Simulation summary

When Al substituting for V in VN (P63/mmc) (1 in 18) is calculated with PBE, the substitution energy E_sub is 1.20 eV. We ran PBEsol on the Sb_Se defect in a sheet of PtSn₂S₄Se₂ (1 out of 6) (remark: doubtful: it includes the strain energy of another functional's geometry) and found that its substitution energy E_sub is 1.34 eV. We ran PBE+D3 on the Sn_Al defect (next to 2 P and 2 Sb) in ordered In₀.₅Al₀.₅As₀.₂₅P₀.₂₅Sb₀.₅ (Pmm2) (25% Sn substitution) (remark: doubtful) and found that its net spin magnetic moment per cell is 0.468 μ_B and its highest spin moment of any atom is 0.126 μ_B. We ran PBE on a (100)-oriented surface of ordered Ba₁.₅Sr₀.₅Bi (Immm) (5.3 Å thick layer) and found that its E_vac − E_CBM is 1.94 eV.